Calculated properties

We ran r²SCAN on tetragonal Fe2NiPdPt2 (space group P4mm) and found that its DOS within ~0.2 eV of EF is 0.867 states/eV per atom, its spin polarisation in the vicinity of the Fermi level is -65.64 % and its largest local magnetic moment (spin contribution) is 3.170 Bohr magnetons.
When tetragonal La4O3 (space group I4/mmm) (+0.5% equibiaxial strain in (001)) is calculated with MN15-L, the DOS within ~0.2 eV of EF is 0.645 states/eV per atom.